Formula & Space group & Method & Remark & Result \\
\hline
Mg₄ScAg & P4/mmm, no. 123 & DFT-PBEsol & doubtful & electron-phonon resistivity at 300 K 16 micro-ohm cm \\
TaNbCN & Pmm2, no. 25 & DFT (r2SCAN) & - & cell volume per atom 11 Å3/atom \\
PbBi₂O₄ & R-3m, no. 166 & rVV10 & without LO-TO splitting & highest optical phonon frequency at Γ 599 1/cm \\
KSe₈ & I4/mmm, no. 139 & DFT-PBEsol & without LO-TO splitting & highest optical phonon frequency at Γ 344 1/cm \\
Be₃HgS₄ & Cmmm, no. 65 & DFT (r2SCAN) & - & ΔH_f -0.3 eV atom⁻¹ \\
BaCaNi₂Ru₂Ge₄ & C222, no. 21 & DFT-PBEsol & - & longitudinal sound velocity v_l (polycrystalline) 4.653 km/s; transverse elastic wave velocity in the polycrystal 2.688 km/s; elastic-constant Debye temperature T_D 338.0 K \\
VNi₅ & P4/mmm, no. 123 & DFT (r2SCAN) & - & ΔH_f -0.1 eV atom⁻¹ \\
La₃MgN & P4/mmm, no. 123 & DFT-PBEsol & - & C33 49.60 GPa; C44 37.32 GPa; directionally averaged bare plasma frequency 4.119 eV; free-carrier plasma energy in the ab plane 4.233 eV; unscreened plasma frequency along c 3.879 eV; bulk resistivity × MFP, directional mean 13.63 10⁻¹⁶ Ω m² \\